Calculated properties

compound & case & theory & remark & result \\
\hline
amorphous indium zinc oxide with an atomic In:Zn ratio of 1:3 & O atom (bonded to 1 In and 3 Zn; 3.34 Å from the defect) at interstitial H (charge -1; as a hydroxyl; nearest metals Zn at 2.5 Å, In at 2.5 Å, Zn at 2.6 Å, In at 2.7 Å and Zn at 2.7 Å) & LAK on r²SCAN geometries & such values missed their lab check; a learned potential made the glass; it may ionize in a larger cell; metals trap two of the electrons, and in HSE06 such forms are almost never as stable as charge +1 & quadrupole coupling C_Q of ¹⁷O 3.30 MHz \\
amorphous indium zinc oxide with an atomic In:Zn ratio of 1:2 & O atom (bonded to 2 In and 2 Zn; 2.79 Å from the defect) at an O vacancy with one H 2.6 Å away (charge -1; as H on metal; the missing O was bonded to 2 In and 1 Zn; the metals nearest to the vacant site are Zn at 1.7 Å, In at 1.7 Å, In at 1.9 Å, In at 3.2 Å and Zn at 3.7 Å) & r2SCAN meta-GGA & such values missed their lab check; a learned potential made the glass; metals trap two of the electrons, and in HSE06 such forms are almost never as stable as charge +1; the sign means little, as η is near 1 & quadrupole coupling C_Q of ¹⁷O 2.43 MHz; field-gradient asymmetry η 0.94 \\
amorphous In-Ga-Zn oxide (In:Ga:Zn = 2:1:3) & O atom (bonded to 2 In and 2 Zn; 2.55 Å from the defect) at interstitial H (charge -1; as H on metal; nearest metals Ga at 1.6 Å, In at 1.9 Å, Zn at 2.7 Å, Zn at 3.0 Å and Ga at 3.2 Å) & HSE06 on r²SCAN geometries & such values missed their lab check; a learned potential made the glass; usually not the lowest form at this charge & quadrupole coupling C_Q of ¹⁷O 2.60 MHz \\
amorphous indium gallium oxide with an atomic In:Ga ratio of 2:1 & O atom (bonded to 3 In and 1 Ga; 3.03 Å from the defect) at an O vacancy holding one H (charge +1; as H on metal; the missing O was bonded to 4 In; nearest metals In at 2.2 Å, In at 2.2 Å, In at 2.4 Å, In at 2.6 Å and In at 3.6 Å) & LAK on r²SCAN geometries & such values missed their lab check; a learned potential made the glass & quadrupole coupling C_Q of ¹⁷O 2.82 MHz \\
am-Ga2O3 & O atom (bonded to 3 Ga; 3.26 Å from the defect) at interstitial H (charge -1; as a hydroxyl; nearest metals Ga at 2.4 Å, Ga at 2.5 Å, Ga at 2.6 Å, Ga at 2.6 Å and Ga at 2.9 Å) & HSE06 on r²SCAN geometries & such values missed their lab check; a learned potential made the glass; metals trap two of the electrons; includes a lasting rearrangement of the glass & quadrupole coupling C_Q of ¹⁷O 4.09 MHz \\
amorphous indium gallium oxide with an atomic In:Ga ratio of 1:1 & O atom (bonded to 2 In and 2 Ga at 1.98 to 2.54 Å), defect-free, quenched sample 5 & HSE06 on r²SCAN geometries & such values missed their lab check; a learned potential made the glass & quadrupole coupling C_Q of ¹⁷O 2.76 MHz \\
amorphous gallium zinc oxide with an atomic Ga:Zn ratio of 1:1 & O atom (bonded to 2 Ga and 1 Zn; 3.05 Å from the defect) at an O vacancy (charge 0; the missing O was bonded to 1 Ga and 3 Zn; nearest metals Zn at 1.6 Å, Zn at 1.6 Å, Zn at 1.9 Å, Ga at 2.2 Å and Ga at 3.2 Å) & HSE06 on r²SCAN geometries & such values missed their lab check; a learned potential made the glass & quadrupole coupling C_Q of ¹⁷O 5.18 MHz \\
a-In–Ga–Zn–O with cation ratio In:Ga:Zn = 1:2:1 & O atom (bonded to 1 In and 2 Ga at 1.84 to 2.13 Å), defect-free, quenched sample 8 & r2SCAN meta-GGA & such values missed their lab check; a learned potential made the glass & quadrupole coupling C_Q of ¹⁷O 5.63 MHz; field-gradient asymmetry η 0.76 \\
a-In–Ga–Zn–O with cation ratio In:Ga:Zn = 5:1:6 & O atom (bonded to 3 In and 1 Zn; 2.90 Å from the defect) at an O vacancy holding one H (charge -1; as H on metal; the missing O was bonded to 3 In and 1 Ga; nearest metals In at 2.2 Å, In at 2.6 Å, Ga at 2.7 Å, In at 2.8 Å and In at 3.3 Å) & r2SCAN meta-GGA & such values missed their lab check; a learned potential made the glass; it may ionize in a larger cell; metals trap two of the electrons, and in HSE06 such forms are almost never as stable as charge +1 & quadrupole coupling C_Q of ¹⁷O -2.93 MHz; field-gradient asymmetry η 0.21 \\
amorphous indium zinc oxide with an atomic In:Zn ratio of 5:1 & O atom (bonded to 2 In and 1 Zn; 3.48 Å from the defect) at interstitial H (charge -1; as H on metal; nearest metals In at 1.8 Å, In at 2.3 Å, In at 2.5 Å, In at 3.1 Å and In at 3.1 Å) & LAK on r²SCAN geometries & such values missed their lab check; a learned potential made the glass; usually not the lowest form at this charge; includes a lasting rearrangement of the glass & quadrupole coupling C_Q of ¹⁷O 4.08 MHz \\
a-In–Ga–Zn–O with cation ratio In:Ga:Zn = 3:1:1 & O atom (bonded to 3 In and 1 Zn; 3.80 Å from the defect) at an O vacancy (charge 0; the missing O was bonded to 2 In and 2 Zn; nearest metals Zn at 1.6 Å, Zn at 1.8 Å, In at 1.8 Å, In at 2.5 Å and Zn at 3.7 Å) & HSE06 on r²SCAN geometries & such values missed their lab check; a learned potential made the glass & quadrupole coupling C_Q of ¹⁷O -1.62 MHz \\
am-In2O3 & O atom (bonded to 4 In at 2.09 to 2.26 Å), defect-free, quenched sample 6 & r2SCAN meta-GGA & such values missed their lab check; a learned potential made the glass & quadrupole coupling C_Q of ¹⁷O 2.17 MHz; field-gradient asymmetry η 0.73 \\
amorphous indium gallium oxide with an atomic In:Ga ratio of 1:5 & O atom (neighbours Ga at 1.87 Å (which has 4 O), Ga at 1.98 Å (4 O), Ga at 1.99 Å (4 O), In at 2.28 Å (6 O); H at 2.28 Å; 2.28 Å from the defect) at an O vacancy holding two H (charge 0; as two H on metals; the missing O was bonded to 3 Ga; nearest metals Ga at 2.0 Å, Ga at 2.1 Å, Ga at 2.5 Å, Ga at 3.4 Å and In at 3.5 Å) & r2SCAN meta-GGA & such values missed their lab check; a learned potential made the glass & quadrupole coupling C_Q of ¹⁷O -1.76 MHz; field-gradient asymmetry η 0.85 \\
amorphous indium gallium oxide with an atomic In:Ga ratio of 3:1 & O atom (bonded to 2 In and 1 Ga; 3.31 Å from the defect) at an O vacancy with one H 3.2 Å away (charge -1; as H on metal; the missing O was bonded to 4 In; the metals nearest to the vacant site are In at 1.8 Å, In at 1.8 Å, In at 2.4 Å, In at 3.8 Å and In at 3.8 Å) & r2SCAN meta-GGA & such values missed their lab check; a learned potential made the glass; metals trap two of the electrons, and in HSE06 such forms are almost never as stable as charge +1 & quadrupole coupling C_Q of ¹⁷O 5.40 MHz; field-gradient asymmetry η 0.12 \\
amorphous Ga-Zn oxide (Ga:Zn = 1:5) & O atom (bonded to 4 Zn at 1.96 to 2.06 Å) (the higher in coupling of 2 such), defect-free, quenched sample 5 & HSE06 on r²SCAN geometries & such values missed their lab check; a learned potential made the glass & quadrupole coupling C_Q of ¹⁷O 2.64 MHz \\
amorphous Ga-Zn oxide (Ga:Zn = 1:2) & O atom (bonded to 1 Ga and 3 Zn at 1.86 to 2.06 Å), defect-free, quenched sample 3 & r2SCAN meta-GGA & such values missed their lab check; a learned potential made the glass & quadrupole coupling C_Q of ¹⁷O -2.72 MHz; field-gradient asymmetry η 0.26 \\
a-In–Ga–Zn–O with cation ratio In:Ga:Zn = 1:4:1 & O atom (bonded to 1 In, 2 Ga and 1 Zn; 3.18 Å from the defect) at an O vacancy (charge 0; the missing O was bonded to 3 Ga; nearest metals Ga at 1.4 Å, Ga at 1.7 Å, Ga at 2.0 Å, Ga at 3.3 Å and Ga at 3.7 Å) & LAK on r²SCAN geometries & such values missed their lab check; a learned potential made the glass; includes a lasting rearrangement of the glass & quadrupole coupling C_Q of ¹⁷O -2.48 MHz \\
a-In–Ga–Zn–O with cation ratio In:Ga:Zn = 3:2:1 & O atom (bonded to 2 In and 2 Zn at 1.98 to 2.35 Å), defect-free, quenched sample 3 & r2SCAN meta-GGA & such values missed their lab check; a learned potential made the glass & quadrupole coupling C_Q of ¹⁷O -2.59 MHz; field-gradient asymmetry η 0.61 \\
a-In–Ga–Zn–O with cation ratio In:Ga:Zn = 1:3:6 & O atom (bonded to 1 Ga and 2 Zn at 1.85 to 1.96 Å), defect-free, quenched sample 7 & r2SCAN meta-GGA & such values missed their lab check; a learned potential made the glass & quadrupole coupling C_Q of ¹⁷O 5.44 MHz; field-gradient asymmetry η 0.22 \\
a-In–Ga–Zn–O with cation ratio In:Ga:Zn = 10:1:1 & O atom (bonded to 2 In and 1 Ga; 2.77 Å from the defect) at an O vacancy holding one H (charge -1; as H on metal; the missing O was bonded to 2 In and 1 Ga; nearest metals In at 1.6 Å, In at 2.1 Å, Ga at 2.4 Å, Zn at 3.6 Å and In at 3.9 Å) & r2SCAN meta-GGA & such values missed their lab check; a learned potential made the glass; it may ionize in a larger cell; metals trap two of the electrons, and in HSE06 such forms are almost never as stable as charge +1 & quadrupole coupling C_Q of ¹⁷O -2.68 MHz; field-gradient asymmetry η 0.76 \\
amorphous gallium zinc oxide with an atomic Ga:Zn ratio of 2:1 & O atom (bonded to 2 Ga and 1 Zn; 2.88 Å from the defect) at an O vacancy holding one H (charge +1; as H on metal; the missing O was bonded to 2 Ga and 1 Zn; nearest metals Ga at 1.7 Å, Zn at 2.0 Å, Ga at 2.5 Å, Zn at 2.9 Å and Ga at 3.1 Å) & LAK on r²SCAN geometries & such values missed their lab check; a learned potential made the glass; includes a lasting rearrangement of the glass & quadrupole coupling C_Q of ¹⁷O 5.54 MHz \\
amorphous InGaZnO4 of low density (5.24 g/cm³) & O atom (bonded to 2 In and 1 Ga; 2.99 Å from the defect) at an O vacancy (charge +2; the missing O was bonded to 1 In and 2 Ga; nearest metals Ga at 2.0 Å, In at 2.6 Å, Zn at 2.8 Å, Ga at 2.8 Å and Ga at 3.2 Å) & LAK on r²SCAN geometries & such values missed their lab check; a learned potential made the glass; includes a lasting rearrangement of the glass & quadrupole coupling C_Q of ¹⁷O 3.34 MHz \\
amorphous indium zinc oxide with an atomic In:Zn ratio of 2:1 & O atom (bonded to 4 In at 2.08 to 2.31 Å), defect-free, quenched sample 4 & HSE06 on r²SCAN geometries & such values missed their lab check; a learned potential made the glass & quadrupole coupling C_Q of ¹⁷O -2.70 MHz \\
a-In–Ga–Zn–O with cation ratio In:Ga:Zn = 4:1:1 & O atom (bonded to 2 In, 1 Ga and 1 Zn; 3.72 Å from the defect) at an O vacancy holding two H (charge +2; as one H on metal and a hydroxyl; the missing O was bonded to 3 In and 1 Zn; nearest metals In at 2.1 Å, In at 2.3 Å, Zn at 2.3 Å, In at 2.6 Å and Ga at 3.3 Å) & LAK on r²SCAN geometries & such values missed their lab check; a learned potential made the glass & quadrupole coupling C_Q of ¹⁷O 1.75 MHz \\